DFT results

MEAM (force field) run on CsCl-type TiCo finished: structural energy difference relative to the P-6m2 form = -109.4 meV per atom
PW91 run on TiTa (Pm-3m, no. 221) (remark: doubtful: it includes the strain energy of another functional's geometry) finished: structural energy difference relative to the P-6m2 form = -31.46 meV per atom
DFT (LDA) run on monoclinic InSe (remark: doubtful: it includes the strain energy of another functional's geometry) finished: structural energy difference relative to the P-6m2 form = 2.74 meV per atom
GFN1-xTB (tight binding) run on ordered In0.5Ga0.5N (I-42d, no. 122) finished: structural energy difference relative to the P-6m2 form = -246.4 meV per atom
DFT-PBEsol run on ScAlN2 (I-42d) finished: structural energy difference relative to the P-6m2 form = 1.17 meV per atom